DFT results

[revTPSS] Rb2CuCl4 (#64): magnetization M = 0.14 Bohr magnetons per atom